compound  symmetry  method  remark  result  measured
wittichenite (BiCu₃S₃)  -  PBE+D3  it relaxed far from the starting structure  highest Γ-point phonon frequency including LO-TO splitting 362 cm-1  -
scheelite-type CaWO₄  -  r2SCANh  -  highest Γ-point phonon frequency including LO-TO splitting 943 cm-1  -
211 MAX phase Nb₂AlC  -  OFR2  the same as without the splitting, since it is a metal in OFR2  highest Γ-point phonon frequency including LO-TO splitting 635 cm-1  -
Li₂ZrF₆  P-31m  r2SCAN+D4  -  highest Γ-point phonon frequency including LO-TO splitting 638 cm-1  -
cubic ZrO₂  Fm-3m  HSEsol  -  highest Γ-point phonon frequency including LO-TO splitting 693 cm-1; wavenumber of the LO mode at the zone centre 693 cm-1  zone-centre LO phonon 680 cm⁻¹ (fluorite)
α-CsCl  -  BLYP  -  highest Γ-point phonon frequency including LO-TO splitting 134 cm-1; wavenumber of the LO mode at the zone centre 134 cm-1  zone-centre LO phonon 165 cm⁻¹ (CsCl type, infrared reflectivity oscillator fit)
1T-PtS₂  P-3m1  HSE06 hybrid DFT  it relaxed far from the starting structure  highest Γ-point phonon frequency including LO-TO splitting 350 cm-1  -
MAX-phase V₂GeC  -  PBE+D3  the same as without the splitting, since it is a metal in PBE+D3  highest Γ-point phonon frequency including LO-TO splitting 696 cm-1  -
Ta4AlC3  P63/mmc  rVV10  the same as without the splitting, since it is a metal in rVV10  highest Γ-point phonon frequency including LO-TO splitting 651 cm-1  -
Li₂GeO₃  Cmc2₁  r2SCAN meta-GGA  -  highest Γ-point phonon frequency including LO-TO splitting 903 cm-1  -
spinel ZnMn₂O₄  -  PBE+D3  -  highest Γ-point phonon frequency including LO-TO splitting 669 cm-1  -
orthorhombic Ba₂YCu₃O₇  -  vdW-DF3-opt2  the same as without the splitting, since it is a metal in vdW-DF3-opt2  highest Γ-point phonon frequency including LO-TO splitting 576 cm-1  -
orthorhombic PdSe₂  Pbca  rev-vdW-DF2  the same as without the splitting, since it is a metal in rev-vdW-DF2  highest Γ-point phonon frequency including LO-TO splitting 199 cm-1  -
cubic SrF₂  Fm-3m  r2SCAN+D4  -  highest Γ-point phonon frequency including LO-TO splitting 390 cm-1; wavenumber of the LO mode at the zone centre 390 cm-1  zone-centre LO phonon 391 cm⁻¹ (fluorite, F1u mode, infrared)
Co₃O₄  Fd-3m  r2SCAN meta-GGA  with HSE06's ε∞  highest Γ-point phonon frequency including LO-TO splitting 711 cm-1  -
Si  -  r2SCAN-L  the same as without the splitting, since it has no polar mode  highest Γ-point phonon frequency including LO-TO splitting 515 cm-1  zone-centre LO phonon 520 cm⁻¹ (diamond, degenerate with TO, Raman)
B1 NbC  -  MS2  the same as without the splitting, since it is a metal in MS2  highest Γ-point phonon frequency including LO-TO splitting 544 cm-1  -
211 MAX phase Ti₂AlC  -  vdW-DF3-opt2  the same as without the splitting, since it is a metal in vdW-DF3-opt2  highest Γ-point phonon frequency including LO-TO splitting 652 cm-1  -
Ag2WO4  Pnn2  HSE06 hybrid DFT  -  highest Γ-point phonon frequency including LO-TO splitting 927 cm-1  -
rutile ZnF2  P42/mnm  revPBE+D3  -  highest Γ-point phonon frequency including LO-TO splitting 492 cm-1  -
scheelite-type CaMoO₄  -  r2SCANh  -  highest Γ-point phonon frequency including LO-TO splitting 937 cm-1  -
monoclinic K₃YF₆  -  HSE06+D3  -  highest Γ-point phonon frequency including LO-TO splitting 477 cm-1  -
alpha-Na₃PS₄  -  r2SCAN+D3  -  highest Γ-point phonon frequency including LO-TO splitting 566 cm-1  -
HgCr₂S₄  Fd-3m  r2SCAN meta-GGA  with HSE06's ε∞  highest Γ-point phonon frequency including LO-TO splitting 382 cm-1  -
beta-Ag₂MoO₄  -  r2SCAN0  -  highest Γ-point phonon frequency including LO-TO splitting 937 cm-1  -
scheelite LiYF₄  -  revPBE+D3  -  highest Γ-point phonon frequency including LO-TO splitting 566 cm-1  -
cubic BaZrO₃  -  RPBE  -  highest Γ-point phonon frequency including LO-TO splitting 638 cm-1  -
1T-TiSe₂  P-3m1  r2SCAN+D3  the same as without the splitting, since it is a metal in r²SCAN+D3  highest Γ-point phonon frequency including LO-TO splitting 305 cm-1  -
rock-salt BaO  Fm-3m  HSE06 hybrid DFT  -  highest Γ-point phonon frequency including LO-TO splitting 409 cm-1; wavenumber of the LO mode at the zone centre 409 cm-1  zone-centre LO phonon 440 cm⁻¹
schafarzikite (FeSb₂O₄)  -  B3LYP  -  highest Γ-point phonon frequency including LO-TO splitting 723 cm-1  -
Al₂W₃O₁₂  Pbcn  PBE+U  -  highest Γ-point phonon frequency including LO-TO splitting 1020 cm-1  -
InTe  Fm-3m  revPBE+D3  the same as without the splitting, since it is a metal in revPBE+D3  highest Γ-point phonon frequency including LO-TO splitting 97.4 cm-1  -